{"formula": "amorphous multicomponent oxide with In, Ga and Zn cations in a mole ratio of 1:2:1", "case": "O atom (bonded to 1 Ga and 2 Zn; 2.68 Å from the defect) at an O vacancy holding one H (charge +1; as H on metal; the missing O was bonded to 1 In, 1 Ga and 1 Zn; nearest metals Ga at 1.8 Å, In at 2.1 Å, Zn at 2.5 Å, Ga at 2.8 Å and Zn at 3.4 Å)", "xc": "LAK on r2SCAN geometries", "remark": "such values missed their lab check; a learned potential made the glass", "¹⁷O quadrupole coupling C_Q (eQV_zz/h) [MHz]": 5.12}
{"formula": "polar orthorhombic Hf0.5Zr0.5O2 (space group 29) with cation-site Mg at 6.25% and compensating O vacancies on 3.12% of the O sublattice", "case": "(001)-oriented film at -2% biaxial strain, single Hf15Zr15Mg2O62 special quasirandom structure", "xc": "DFT (LDA)", "remark": "not checked against measurements", "one third of the trace of the static dielectric tensor at fixed strain": 25.2, "static dielectric constant normal to the film at fixed strain": 33.2, "direction-averaged optical permittivity": 5.19, "long-axis (a) static dielectric constant, strain-clamped": 19.3, "strain-clamped static dielectric constant εbb": 23.2, "low-frequency dielectric constant along [001], the polar axis, at constant strain": 33.2}
{"formula": "bare Cu(111)", "case": "O atom (in C5CrO5; bonded to C; one of 5 alike) of reacted Cr(CO)6 (split into C5CrO5 (on Cu) and CO (on Cu)), coverage 1.14 per nm²", "xc": "r2SCAN+rVV10", "remark": "other products may be lower", "O–C bond length [angstrom]": 1.15, "Δz above the uppermost heavy atom of the adsorbate-free surface [angstrom]": 2.9}
{"formula": "Hf(NEtMe)4 adsorbed on bare β-Mo2N(001)", "case": "coverage 0.69 per nm², intact", "xc": "r2SCAN+rVV10", "remark": "the surface is metastable, as it has a lower form", "shortest Hf(adsorbate)-Mo(surface) bond length [angstrom]": 2.94, "shortest N(adsorbate)-Mo(surface) bond length [angstrom]": 2.23, "maximum adsorption-induced Hf–N bond length change [angstrom]": 0.172, "maximum adsorption-induced C–N bond length change [angstrom]": 0.031, "maximum adsorption-induced C–H bond length change [angstrom]": 0.022}
{"formula": "gas-phase dissociative electron attachment e⁻ + Ru(allyl)I(CO)2 → RuI(CO)2 + allyl⁻", "xc": "PBE0-D3(BJ)//ωB97X-D3(BJ)", "remark": "not checked against measurements", "thermodynamic energy threshold E_thr at 0 K [eV]": 1.97}
{"formula": "Al(CH3)3* on Al/Sc-terminated Al3Sc(111)", "xc": "rev-vdW-DF2", "minimum Al-Al bond length between adsorbate and surface [angstrom]": 2.90, "shortest adsorbate-to-substrate Al–Sc bond distance [angstrom]": 3.03, "shortest adsorbate-to-substrate C–Sc bond distance [angstrom]": 2.56, "shortest adsorbate-to-substrate H–Sc bond distance [angstrom]": 2.27, "r_max(Al–C), adsorbate-internal bonds [angstrom]": 2.04}
{"formula": "zinc-blende BP", "sg": "F-43m", "case": "interstitial Cr", "xc": "r2SCAN with HSE06 band edges", "remark": "a lower state may be missing; less sure for a partly filled d or f shell; a charge may not be stable; an unsure finite-size correction", "(1+/2+) level relative to the valence band maximum [eV]": 0.10, "(1+/2+) level's depth below the conduction band minimum [eV]": 1.87}
{"formula": "beta-Si3N4", "case": "N vacancy (V_N), charge -2, spin 1/2, on the N site with 3 Si at a mean 1.74 Å, about Cs symmetry, nucleus: Si with 4 N at 1.70 to 1.75 Å, 3.23 Å from the atom with the most spin", "xc": "PBEsol on HSE06 geometries", "site spin magnetisation (Voronoi-cell integration) [electrons]": 0.019}
{"formula": "Ir", "sg": "Fm-3m", "case": "Cu on Ir's site at the 1/2⟨110⟩ 60° dislocation, Burgers vector 1/2⟨110⟩, line along ⟨110⟩, glide plane (111), one defect per 8.1 Å of line", "xc": "r2SCAN on PBEsol geometries", "remark": "this method missed its lab check in other metals", "binding energy to the dislocation (positive = attractive) [eV]": 0.59}
{"formula": "CsCl-type RuGa", "case": "relaxed using the r2SCAN functional", "xc": "DFT-HSE06", "vF (Fermi-surface average) [×10⁵ m/s]": 8.43}
{"formula": "c-Si", "case": "C–H defect pair (C_Si–H_i), overall spin moment 1 μB when the defect charge is 0, 0 μB when it is -1", "xc": "HISS", "remark": "from an extrapolated curve; such barriers missed their lab check, and real ones can be far lower", "classical hole capture barrier at charge -1 from the configuration coordinate diagram [eV]": 1.99}
{"formula": "Ta2C", "sg": "P-3m1", "case": "W migration by the vacancy mechanism, on Ta's site, paired with a vacancy of Ta", "xc": "DFT-r2SCAN", "remark": "not checked against measurements", "vacancy–solute binding energy, positive for attraction [eV]": 0.20}
{"formula": "excess Ir atom in non-crystalline W50Si20N30", "case": "geometry-optimized from the largest cavities, site average", "xc": "PBEsol on r2SCAN geometries", "remark": "not checked against measurements; a learned potential made the glass", "E_sol (ref. bulk Ir) [eV]": 0.15}
{"formula": "the reaction W(CH3)5* → W(CH3)4* + CH3* on W(110)", "xc": "optB88-vdW//rev-vdW-DF2", "remark": "the same calculation in rev-vdW-DF2 missed its lab check; no saddle, as the path falls straight to the products", "proposed-path barrier height above the adsorbed initial state [eV]": 0.04}
{"formula": "gaseous SiClBr2I", "case": "name: dibromochloroiodosilane", "xc": "ωB97M-V without VV10//ωB97X-D3(BJ)", "dipole moment [D]": 0.37}
{"formula": "amorphous In2O3", "case": "O atom (bonded to 3 In; 3.73 Å from the defect) at an O vacancy (charge 0; the missing O was bonded to 3 In; nearest metals In at 1.7 Å, In at 2.1 Å, In at 2.3 Å, In at 3.3 Å and In at 4.0 Å)", "xc": "DFT-r2SCAN", "remark": "such values missed their lab check; a learned potential made the glass; the structure isn't a minimum in HSE06; it may ionize in a larger cell", "¹⁷O quadrupole coupling C_Q (eQV_zz/h) [MHz]": 4.48, "electric field gradient asymmetry parameter": 0.63}
{"formula": "amorphous InGaZnO4 of low density (5.24 g/cm³)", "case": "O atom (neighbours In at 2.07 Å (which has 4 O), Ga at 2.07 Å (5 O), Zn at 2.09 Å (4 O), Zn at 2.13 Å (3 O); 2.93 Å from the defect) at an O vacancy (charge +1; the missing O was bonded to 1 In and 2 Zn; nearest metals Zn at 1.7 Å, In at 2.2 Å, Zn at 2.3 Å, Zn at 3.7 Å and In at 4.0 Å)", "xc": "HSE06 on r2SCAN geometries", "remark": "not checked against measurements; a learned potential made the glass; this form is never the stable one in HSE06", "¹⁷O Fermi contact term [MHz]": -28.1, "smallest-magnitude principal value of the ¹⁷O hyperfine tensor [MHz]": -20.6, "intermediate-magnitude principal value of the ¹⁷O hyperfine tensor [MHz]": -20.8, "principal value of A(¹⁷O) with the largest magnitude [MHz]": -42.9}
{"formula": "bare Si0.5Ge0.5(100), with buckled dimers (p(2×2))", "case": "(tert-butyl)phosphine adsorbed, 1.22 nm² cell", "xc": "transition-state theory on rev-vdW-DF2//r2SCAN+rVV10", "remark": "not checked against measurements; one random arrangement of the alloy", "Arrhenius desorption activation energy of the intact molecule at 250 °C [eV]": 1.40, "log10 of the rate coefficient for molecular desorption in s⁻¹ at 150 °C": 0.6, "log10 of the rate coefficient for molecular desorption in s⁻¹ at 250 °C": 3.9, "log10 of the rate coefficient for molecular desorption in s⁻¹ at 350 °C": 6.0, "log10 of the rate coefficient for molecular desorption in s⁻¹ at 450 °C": 7.5}
{"formula": "B20 CoSi", "sg": "P213", "case": "Au on Co's site", "xc": "RPBE", "remark": "not checked against measurements", "lowest principal value of the force dipole tensor (positive when it dilates the crystal) [eV]": 11.8, "intermediate principal elastic dipole component (sign convention: positive = expansive) [eV]": 11.8, "highest principal component of the elastic dipole tensor, P_max (positive for expansion of the host) [eV]": 15.1}
{"formula": "hydrogen transfer from adsorbed Ta(CH3)(NH)Cl2 to the N-terminated ε-TaN(10-11) surface to form adsorbed Ta(CH3)NCl2", "xc": "RPBE//rev-vdW-DF2", "remark": "this method puts whole depositions too far uphill", "energy of reaction with all species adsorbed separately [eV]": -0.58}
{"formula": "amorphous HfO2 with 6.7 OH per nm²", "case": "reaction O-H* + Hf(MeCp)2Me2 → O-Hf(MeCp)Me2* + MeCpH (Hf(MeCp)2Me2 = dimethylbis(methylcyclopentadienyl)hafnium) at a full inhibitor layer of bis(dimethylamino)dimethylsilane (bound by SiMe2(NMe2)2 + H* → SiC4H12N* + C2H7N; 1.7 per nm²), 1.19 nm² cell", "xc": "ωB97M-V//r2SCAN+rVV10", "remark": "not checked against measurements; a higher saddle may lie on the way; a surface atom is drawn up, over an unknown barrier; an unconfirmed saddle; one patch of a glass that a learned potential made", "energy of the transition state with respect to the separated reactants [eV]": 2.57, "ΔETS, inhibited minus uninhibited surface, each at its best site [eV]": 2.48}
{"formula": "anatase TiO2 with 2 Al for Ti and 1 O vacancy in 16 formula units", "case": "lowest arrangement found, stress-free, space group P2/m, the ideal anatase cell's axes a ≤ b", "xc": "DFT-PBEsol", "remark": "not checked against measurements", "lattice parameter along the a axis [angstrom]": 3.718, "b-axis length [angstrom]": 3.812, "c lattice parameter [angstrom]": 9.631, "V/Z [Å³]": 34.12, "largest departure of a unit-cell angle from 90° [°]": 1.1}
{"formula": "hydroxylated α-Al2O3(0001) (15.3 bridging OH/nm²)", "case": "band of the O-H stretch of weakly hydrogen-bonded OH bonded to two Al (3 modes per cell) at the reacting site after the step O-H* + HfCl4 → O-HfCl3* + HCl, A_cell = 1.4 nm²", "xc": "DFT-PBEsol", "remark": "not checked against measurements; the product may have lower forms; rough, from few k-points", "per-cell infrared absorption intensity summed over x and y in the surface plane [km/mol]": 570}
{"formula": "gas-phase reaction La(iPr-fmd)3 + NH3 → La(NH2)(iPr-fmd)2 + HiPr-fmd", "case": "iPr-fmd: N,N'-diisopropylformamidinato", "xc": "transition-state theory on ωB97M(2)//PBE0-D3(BJ)", "remark": "not checked against measurements; the saddle lies below the separated products; the barrier from the reactants' complex may be much higher", "base-10 logarithm of the per-molecule reaction rate in s⁻¹ at 200 °C and p(co-reactant) = 100 Pa": -2.3, "base-10 logarithm of the per-molecule reaction rate in s⁻¹ at 300 °C and p(co-reactant) = 100 Pa": 0.1, "base-10 logarithm of the per-molecule reaction rate in s⁻¹ at 400 °C and p(co-reactant) = 100 Pa": 1.6}
{"formula": "Ru(0001) clean surface", "case": "reaction C5H5* + H* → CpH (ligand's removal by adsorbed hydrogen; following CpH → C5H5* + H*), lateral cell area of 1.01 nm²", "xc": "rev-vdW-DF2//r2SCAN+rVV10", "remark": "not checked against measurements", "reaction energy to the separated products [eV]": 2.90, "surface reaction energy excluding product desorption [eV]": 0.60, "ΔE_des of the gaseous product [eV]": 2.31}
{"formula": "the gas-phase reaction Si(NHtBu)(OMe)3 → Si(NH2)(OMe)3 + Me2C=CH2", "xc": "PBE0-D3(BJ)", "remark": "not checked against measurements", "enthalpy of activation, ΔH‡, at T = 298 K for one step [kJ mol⁻¹]": 284.6, "Δ‡S (one step, 298 K, 1 bar) [J/(mol K)]": 9}
{"formula": "amorphous In-Ga-Zn oxide (In:Ga:Zn = 10:1:1)", "case": "O atom (bonded to 4 In; 3.37 Å from the defect) at an O vacancy holding one H (charge -1; as H on metal; the missing O was bonded to 4 In; nearest metals In at 2.2 Å, In at 2.4 Å, In at 2.5 Å, In at 2.6 Å and In at 2.6 Å)", "xc": "DFT-r2SCAN", "remark": "such values missed their lab check; a learned potential made the glass; it may ionize in a larger cell; metals trap two of the electrons, and in HSE06 such forms are almost never as stable as charge +1", "¹⁷O quadrupole coupling C_Q (eQV_zz/h) [MHz]": -2.15, "electric field gradient asymmetry parameter": 0.81}
{"formula": "RhO(hfac)(ads) on Rh(111)", "case": "hfac: hexafluoroacetylacetonate", "xc": "rev-vdW-DF2", "remark": "this method missed its lab check", "formation energy (reference states: Rh(s), H2O(g), CH4(g), HF(g), H2(g)) [eV]": 9.75}
{"formula": "CHCCHCO(ads) on CoSi2(111) with Si termination", "xc": "rev-vdW-DF2", "shortest adsorbate-to-substrate C–Si bond distance [angstrom]": 1.87, "shortest adsorbate-to-substrate C–Co bond distance [angstrom]": 2.01, "shortest adsorbate-to-substrate O–Si bond distance [angstrom]": 1.73, "C-H bond length of the adsorbed species [angstrom]": 1.10, "longest C-C bond length in the adsorbate [angstrom]": 1.45, "C-O bond length of the adsorbed species [angstrom]": 1.38}
{"formula": "gaseous Al(CF3)3⁺", "case": "doublet, in loosely held pieces, cation of: tris(trifluoromethyl)aluminium", "xc": "ωB97X-D3(BJ)", "E_ZPE [eV]": 1.084}
{"formula": "TiSi", "sg": "Pnma", "case": "C on Si's site", "xc": "RPBE + defect scattering theory", "remark": "not checked against measurements; only the initial slope, as a whole at.% may add far less", "Tr(Δρ0)/(3c) (c → 0) [μΩ cm per at.%]": 7.43}
{"formula": "Lu5Au2Te2", "sg": "Cmce", "case": "r2SCAN structure, axes b < c < a", "xc": "DFT-r2SCAN", "remark": "without dispersion, so weakly bound layers or chains may lie too far apart", "a-axis ρ₀λ figure of merit in the constant-mean-free-path approximation [×10⁻¹⁶ Ω m²]": 82.5, "ρ₀λ product along b (constant mean free path approximation) [×10⁻¹⁶ Ω m²]": 32.0, "ρ₀λ product along c (constant mean free path approximation) [×10⁻¹⁶ Ω m²]": 24.8, "ρ×λ figure of merit (constant mean free path, from the isotropic average of the conductivity tensor) [×10⁻¹⁶ Ω m²]": 35.8}